Computed values

[PBEsol] Mg5IrPd4(110) (No. 123), t_film = 9.0 Å: theoretical band gap = 0.0 eV
[PBEsol] Pt2Si (P31m), Pb substituting for Si (site 1 of 2), 1 in 9: energy of substitution = 3.4 eV
[r2SCAN] Y5PdTe4 (No. 87): mean atomic volume = 29 Å^3/atom
[r2SCAN] Ag7Cu2 (No. 12): density of states within about 0.4 eV of the Fermi energy = 0.271 states/eV per atom
[r2SCAN] CdZnO2 (P3m1), In substituting for Cd (site 2 of 3), 16.7% In: a-axis lattice constant = 3.397 Å, unit-cell edge length c = 16.91 Å, average distance from the dopant site to its 4 nearest neighbors = 2.136 Å, lattice volume change on a per-atom basis = 0.105 %
[HSE06] Cs2BeO2(010) (No. 12), t_film = 8.8 Å: theoretical band gap = 2.8 eV
[PBEsol] U2Co2Al(100) (No. 127), t_film = 14.0 Å: net spin moment = 0.3 μB per atom
[HISS] MoMn2B4(100) (No. 71), t_film = 7.5 Å (remark: doubtful: it includes the strain energy of another functional's geometry): surface energy γ = 2.9 J/m²
[PBEsol] Ca5Mg4Y (P4/mmm), (110) surface, 8.2 Å film: WF = 3.1 eV
[r2SCAN+SOC] CaRh3Sn2 (No. 183), neutral Rh vacancy, 36 atoms per supercell: density of states within about 0.4 eV of the Fermi energy = 0.474 states/eV per atom
[r2SCAN] Sb4Te3(11-20) (No. 166), t_film = 6.5 Å: surface energy γ = 0.4 J/m²
[HSEsol] MgSc2Hf (P4/mmm), neutral Mg-on-Sc antisite, 48-atom cell: density of states within about 0.4 eV of the Fermi energy = 0.681 states/eV per atom
[MACE-MPA-0+D3(BJ) (machine-learned potential)] Cd6HgTe7 (No. 160), neutral Cd antisite on the Te site (site 2 of 7), 42-atom simulation cell, with respect to the elemental phases: ΔE_f = 2.4 eV
[rMS-RPBEl] CuSbS (No. 62), Nb substitutional on Sb, substituted fraction x = 1/8 (remark: doubtful: the moment doesn't fit the electron count, so bands are partly filled on this k-mesh): total magnetic moment per cell = 1.843 μ_B, largest local magnetic moment (spin contribution) = 1.254 μ_B
[r2SCAN-L] Sc2RhGa8 (No. 65): density of states within about 0.4 eV of the Fermi energy = 0.329 states/eV per atom
[PBEsol] Sr2MgAg (P4/mmm), (110) surface, 8.3 Å film (remark: doubtful): density of states within about 0.2 eV of the Fermi energy = 0.831 states/eV per atom
[WC] La2NiAl4Ge2 (I4/mmm), Ca substituting for La, 1 in 8 (remark: doubtful: it includes the strain energy of another functional's geometry): energy of substitution = 0.4 eV
[PET-MAD-S 1.6 (machine-learned potential)] luberoite (Pt5Se4): E_f = -0.4 eV atom⁻¹; vs lab value: formation enthalpy -242.7 kJ/mol (monoclinic, 298 K)
[WC] BiSbOS2 (No. 8): effective mass of electrons = 0.21 m₀
[r2SCAN] Ti5NbRu6 (No. 71), neutral Ti vacancy (site 2 of 3), 24 atoms per supercell: average outward breathing displacement of the defect's nearest neighbours = 0.036 Å, largest displacement magnitude among host-lattice atoms = 0.094 Å
[r2SCAN] Hf6ZrC3N4 (No. 12), neutral N vacancy (next to 3 Hf and 3 Zr), 42-atom simulation cell, with respect to the elemental phases (remark: doubtful): ΔE_f = 3.6 eV
[SevenNet-l3i5 (machine-learned potential)] Rb6AlSb3 (P21/m), neutral Rb interstitial, 40-atom cell, from the pure elements: ΔE_f = 0.5 eV
[PBEsol] Co2AuSn (No. 47), In substitutional on Au, 25% In doping, +1% biaxial strain in the (100) plane ({110} in the parent tetragonal cell): a-axis lattice constant = 3.556 Å, unit-cell parameter b = 3.993 Å, unit-cell edge length c = 4.033 Å, average distance from the dopant site to its 12 nearest neighbors = 2.742 Å, lattice volume change on a per-atom basis = 0.913 %
[PBEsol] CaAs2(001) (No. 62), t_film = 20.7 Å: surface energy γ = 0.7 J/m²